Computed values

We ran r2SCAN+rVV10 on antipolar orthorhombic (Pbca) Hf0.5Zr0.5O2 doped with 6.25 cat.% Lu, charge-compensated by oxygen vacancies on 1.56% of the O sites (+2% biaxial strain relative to the polar phase's (111) plane, lowest-energy orientation for this phase, one Hf15Zr15Lu2O63 SQS cell) and found that its mean q_B(Lu) is 2.21 e, its mean q_B(Hf) is 2.73 e, its mean q_B(Zr) is 2.69 e and its mean q_B(O) is -1.36 e.